DFT results

According to r2SCAN, the neutral point defect Va_{N} in Li3CoN2 in Ibam, orthorhombic has a net moment change per monovacancy (ΔM_vac) of 1 Bohr magnetons.